optB86b-vdW on r²SCAN geometries predicts that lanthanum impurity atoms dissolved in niobium (Im-3m, #229) (remark: the same calculation in r2SCAN missed its lab check on differences between solutes) has an equilibrium activation energy for diffusion by the vacancy mechanism, relative to its most stable site of 2.95 eV. RPBE//rev-vdW-DF2 predicts that CH$_3$CH$_2$I on the (0001) surface of ruthenium precovered with 2.9 PF$_3$ species per nm² (1.02 nm² cell) (remark: the same calculation in rev-vdW-DF2 missed its lab check on clean surfaces) has an adsorption energy E$_{ads}$ (negative = bound) of -0.36 eV and a change in adsorption energy relative to the clean surface (positive = weaker binding) of 0.09 eV. r2SCAN gives Re on Al's site in wurtzite AlN (P63mc) (net spin 2 μB at charge +2 and 1 μB at charge +1) (remark: such values missed their lab check) an E$_{rel}$ (q = +2, from the q = +1 geometry) of 0.72 eV, a Huang–Rhys factor on the q = +2 potential energy surface, starting from the q = +1 structure of 20, an effective phonon energy at charge +2, +2/+1 configuration coordinate of 28 meV, an E$_{rel}$ (q = +1, from the q = +2 geometry) of 0.72 eV, a Huang–Rhys factor on the q = +1 potential energy surface, starting from the q = +2 structure of 20 and an effective phonon energy at charge +1, +2/+1 configuration coordinate of 29 meV. HISS predicts that a substitutional Co impurity at the Ti site in tetragonal strontium titanate (net spin 3 μB at charge 0 and 4 μB at charge -1, in a metastable form at charge 0) (remark: depends on the cell's size; may include a distortion of the host itself; such values missed their lab check) has an effective phonon energy at charge 0, 0/-1 configuration coordinate of 34 meV, an E$_{rel}$ (q = -1, from the q = 0 geometry) of 1.46 eV, a Huang–Rhys factor on the q = -1 potential energy surface, starting from the q = 0 structure of 38, an effective phonon energy at charge -1, 0/-1 configuration coordinate of 33 meV and an emission FWHM at 0 K for electron capture in charge state 0 of 0.59 eV.